DFT results

β-Si₃N₄(0001) with 6.0 OH and 6.0 NH per nm², in which Br has replaced 0.7 OH per nm², lateral cell area of 1.50 nm² | r2SCAN+rVV10 (remark: from a provisional projection; the starting surface has a lower form) | mean Br-Si ICOHP for added bromine bonded to 1 Si -6.46 eV | mean Br-Si bond order (ICOBI) for added Br bonded to 1 Si 0.84